Computed values

crystal & space group & case & method & remark & result \\
\hline
zinc-blende indium monophosphide & F$\bar{4}$3m & V$_{P}$ center, total magnetic moment 1 μB for q = 0 and 0 μB for q = -1 & HSE06 & one charge is never the lowest (negative U); such values missed their lab check & relaxation energy (charge 0, from the geometry of charge -1) 0.37 eV; Huang Rhys factor (charge 0, from the geometry of charge -1) 40; effective phonon energy (charge 0, along the 0/-1 configuration coordinate) 9 meV; relaxation energy (charge -1, from the geometry of charge 0) 0.45 eV; Huang Rhys factor (charge -1, from the geometry of charge 0) 36; effective phonon energy (charge -1, along the 0/-1 configuration coordinate) 12 meV \\
dissociation step *RuCl2(CO)2 → *RuCl2(CO) + *CO on O/Ru(0001) with 9.8 O atoms per nm² already on the surface & - & in-plane cell area 1.02 nm² & harmonic transition-state theory on r2SCAN+rVV10//rev-vdW-DF2 & the same calculation in rev-vdW-DF2 missed its lab check on clean surfaces' barriers; the layer rearranges into a higher form than its reference, and a lower one may exist; the barrier may be too high, as the path starts above the reactants' lowest state & log10 of the backward rate constant in s⁻¹ (300 °C, per site at unit coverages) 0.0 \\
Ge(110), with one H on each top Ge atom & - & etch step (*Ge)(*GeH)2GeH + H2O(g) + H2O(g) → (*GeH)2GeH(OH) + *GeH + H2O(g) (H2O breaking the Ge-Ge back bond, with a second H2O as the proton's relay), 1.36 nm² cell & transition-state theory on HSE06-D3(BJ)//r2SCAN+rVV10 with a ωB97M-V cluster correction & r2SCAN+rVV10 missed its lab check on barriers & log10 of the rate constant of crossing the barrier in s⁻¹ (from the adsorbed state, 25 °C) -22.2; log10 of the rate constant of crossing the barrier in s⁻¹ (from the adsorbed state, 250 °C) -8.8; log10 of the rate constant of crossing the barrier in s⁻¹ (from the adsorbed state, 600 °C) -1.8 \\
the aqueous cleavage of the Si-O bond of Si(OH)3-OSi(OH)3 (a cluster model of SiO2) by water (helped by acetic acid) & - & 3 further explicit waters, etchant at 1 mol/L, associative path & r2SCAN-D4/SMD//B3LYP-D4 & this method missed its lab check & Gibbs energy barrier at 25 °C (largest rise from the reactants or any minimum reached first) 72.6 kJ/mol; log10 of the Eyring rate per bond in s⁻¹ (25 °C, 1 mol/L of etchant) 0.1 \\
aqueous conversion of [Co(H2PO4)(H2O)5]²⁺ (octahedral, singlet, ligand bound by 1 phosphoryl O, protonated at phosphoryl O ×2) to [Co(H3PO4)(OH)(H2O)4]²⁺ (octahedral, quintet, ligand bound by 1 phosphoryl O, protonated at phosphoryl O ×3) & - & balanced by liquid water; ligand, in any protonation state: phosphate & PBE0-D3(BJ)/SMD//B3LYP-D4 with no outer waters & not checked against measurements & standard Gibbs energy change at 25 °C 2.8 kJ/mol \\
wurtzite cadmium(II) sulfide & - & C$_{i}$ center, chemical potentials referenced to the elemental phases & r2SCAN+rVV10 with HSE06 band edges & a lower state may be missing; not checked against measurements & formation energy with Fermi level in mid gap 4.72 eV; most stable charge with Fermi level in mid gap 1 e \\
clean W(110) & - & (dimethylamino)trimethylsilane adsorbed, lateral cell area: 1.13 nm² & rev-vdW-DF2//r2SCAN+rVV10 & this method missed its lab check on desorption & molecular adsorption energy (negative if bound) -1.11 eV \\
wurtzite CoO(0001) with 5.7 bridging OH per nm² (a model of cobalt's native oxide) versus methylated amorphous SiO2 (a model of SiOCH), with 2.8 Si-CH3 and 1.4 OH per nm² & - & initial uptake of bis(ethylcyclopentadienyl)ruthenium after the inhibitor butanethiol (100 Pa; a full layer wherever it stays), at 10 Pa precursor & transition-state theory on optB88-vdW//r2SCAN+rVV10 (no better than guessing on published processes) & r2SCAN+rVV10 missed its lab check on sticking probabilities; first steps on ideal surfaces, not a film's selectivity; one patch of a glass that a learned potential made; the slab may have a lower form; this approach missed its lab check on selectivity; this method nearly closes the oxide's gap; uptake on SiOCH may be too high; uptake on oxidised Co may be too low & log10 of the uptake rate on oxidised Co over that on SiOCH (250 °C) -48.7; log10 of the uptake rate on oxidised Co over that on SiOCH (350 °C) -41.7 \\